First-principles data

DFT-r2SCAN gives V2Zn4O in P-3m1 an energy of the lowest non-ferromagnetic order relative to the ferromagnetic state of -171 meV per magnetic atom. DFT-r2SCAN gives triclinic CuMnCr2O6 in P1, no. 1 an energy of the lowest non-ferromagnetic order relative to the ferromagnetic state of 11 meV per magnetic atom. r2SCAN+rVV10 gives monoclinic K2CuNiCl6 in P2_1/c, no. 14 an energy of the lowest non-ferromagnetic order relative to the ferromagnetic state of -89 meV per magnetic atom. DFT-r2SCAN gives orthorhombic MnAu2 in Pnma, no. 62 an energy of the lowest non-ferromagnetic order relative to the ferromagnetic state of -42.5 meV per magnetic atom. DFT-r2SCAN predicts that orthorhombic Sr2FeP2 in Ibam, no. 72 has an energy of the lowest non-ferromagnetic order relative to the ferromagnetic state of -12 meV per magnetic atom. r2SCAN+U+rVV10 gives orthorhombic Li13Cr5O18 in Fdd2, no. 43 (remark: the magnetic order is undecided) an energy of the lowest non-ferromagnetic order relative to the ferromagnetic state of -1 meV per magnetic atom. r2SCAN+U predicts that tetragonal MnVO4 in I4_1md, no. 109 has an energy of the lowest non-ferromagnetic order relative to the ferromagnetic state of 21 meV per magnetic atom. DFT-r2SCAN predicts that orthorhombic TaMnSi in Pnma, no. 62 has an energy of the lowest non-ferromagnetic order relative to the ferromagnetic state of 41 meV per magnetic atom. DFT-PBE predicts that cubic KMnCrF6 in F-43m, no. 216 has an energy of the lowest non-ferromagnetic order relative to the ferromagnetic state of 13 meV per magnetic atom. r2SCAN+U predicts that NiMn2(BO3)2 in P21212 has an energy of the lowest non-ferromagnetic order relative to the ferromagnetic state of -12 meV per magnetic atom. DFT-r2SCAN gives tetragonal Mn2VF6 in P4_2/mnm, no. 136 an energy of the lowest non-ferromagnetic order relative to the ferromagnetic state of -21 meV per magnetic atom. r2SCAN+U gives rhombohedral BaLaCoPdO6 in R-3, no. 148 (remark: the magnetic order is undecided) an energy of the lowest non-ferromagnetic order relative to the ferromagnetic state of 0.0 meV per magnetic atom. r2SCAN+U predicts that orthorhombic AlMoO4 in Cmmm, no. 65 has an energy of the lowest non-ferromagnetic order relative to the ferromagnetic state of -46 meV per magnetic atom. DFT-r2SCAN gives tetragonal UPt2 in I4/mmm, no. 139 an energy of the lowest non-ferromagnetic order relative to the ferromagnetic state of -38 meV per magnetic atom. r2SCAN+U gives triclinic Li5Cr3O8 in P1, no. 1 an energy of the lowest non-ferromagnetic order relative to the ferromagnetic state of 2 meV per magnetic atom. r2SCAN+U gives monoclinic iron tetrafluoride in P2_1/c, no. 14 an energy of the lowest non-ferromagnetic order relative to the ferromagnetic state of -14.9 meV per magnetic atom. DFT-r2SCAN gives Sm2V2O3S2 in I4/mmm (remark: 4f moments left out) an energy of the lowest non-ferromagnetic order relative to the ferromagnetic state of -412 meV per magnetic atom. DFT-r2SCAN predicts that trigonal NiMnSe2 in P-3m1, no. 164 has an energy of the lowest non-ferromagnetic order relative to the ferromagnetic state of 109 meV per magnetic atom. DFT-r2SCAN gives tetragonal RbV2HSe2 in P4/mmm, no. 123 an energy of the lowest non-ferromagnetic order relative to the ferromagnetic state of -368 meV per magnetic atom. r2SCAN+U predicts that triclinic Li3Cr2O5 in P1, no. 1 has an energy of the lowest non-ferromagnetic order relative to the ferromagnetic state of -9 meV per magnetic atom. r2SCAN+rVV10 gives trigonal YCrI in P-3m1, no. 164 an energy of the lowest non-ferromagnetic order relative to the ferromagnetic state of -613 meV per magnetic atom.